Computed values

Task: estimate the r2SCAN, against HSE06's band edges result for As_Se in InNaSe2 [R-3m].
Answer: height of the impurity acceptor level above the valence-band edge 0.84 eV and deepest defect level measured from the nearest band edge 0.84 eV